* alpha-Al2O3, Mg_Al-Hf_Al, charge +1, spin 1/2, about C1 symmetry, nucleus: Hf with 6 O at 1.97 to 2.14 Å, part of the defect, 4.34 Å from the atom with the most spin: PBEsol on HSE06 geometries (remark: the isotropic part lacks core polarization) isotropic hyperfine coupling constant of ¹⁷⁷Hf 0.06 MHz, ¹⁷⁷Hf dipolar HFC A_dip (A∥ = A_iso + 2A_dip) 0.78 MHz
* HfO2 (Pca2_1), Ti_Hf-Si_Hf, charge -3, spin 3/2, about C1 symmetry, nucleus: Hf with 7 O at 2.09 to 2.19 Å, 3.91 Å from the atom with the most spin: PBEsol on HSE06 geometries (remark: hardly checked against measurements for such a metal; a state with opposed spins is lower; the ground state is unsure; the electron may be partly the host's own; the isotropic part lacks core polarization) isotropic hyperfine coupling constant of ¹⁷⁷Hf 4.83 MHz, ¹⁷⁷Hf dipolar HFC A_dip (A∥ = A_iso + 2A_dip) 0.23 MHz
* hafnon (HfSiO4), N_O-Al_Si, charge +3, spin 1/2, about C1 symmetry, nucleus: Hf with 8 O at 2.07 to 2.64 Å, 3.44 Å from the atom with the most spin: DD-PBE0 on HSE06 geometries (remark: the isotropic part lacks core polarization) isotropic hyperfine coupling constant of ¹⁷⁷Hf 5.17 MHz, ¹⁷⁷Hf dipolar HFC A_dip (A∥ = A_iso + 2A_dip) 1.32 MHz
* A-type La2O3, Hf_La-Hf_La, charge -1, spin 1/2, about C1 symmetry, nucleus: Hf with 6 O at 2.10 to 2.17 Å, part of the defect, 3.79 Å from the atom with the most spin: DD-PBE0 on HSE06 geometries (remark: this charge is never the stable one; the cell is far too small for this state; the isotropic part lacks core polarization) isotropic hyperfine coupling constant of ¹⁷⁷Hf 14.8 MHz, ¹⁷⁷Hf dipolar HFC A_dip (A∥ = A_iso + 2A_dip) 0.28 MHz